Calculated properties

1. Hg2CdS3 (mercury cadmium sulfide) (C2): r2SCAN net magnetic moment 0.0 μB/atom